Calculated properties

We ran r²SCAN on HfZr4Zn5 (space group P4/mmm) (-1.6% uniaxial strain along [100]) and found that its cell volume per atom is 18.1 Å³/atom. When trigonal barium silicide (space group No. 164) is calculated with SG4, the formation energy from the elements is -0.45 eV/atom. In experiments on BaSi2 (Pnma), the formation enthalpy is -36.6 kcal/mol, or -0.529 eV/atom (298 K).